Simulation summary

formula; space group; method; volume [Å³ per atom]
tetragonal BePdW2O8; P42/m; r2SCAN; 21.5
triclinic Li27Mg6Mn5N22; P1; r2SCANh; 9.8
tetragonal HgReO3; P4mm; r2SCAN+rVV10; 15.6
hexagonal Ni2Sb2Te5; P-6m2; r2SCAN+rVV10; 27.5